{"compound": "LaNi2Si2(100) slab", "space_group": "#129", "system": "film 4.0 angstroms in thickness", "method": "r2SCAN meta-GGA", "surface energy [J/m²]": 1.46}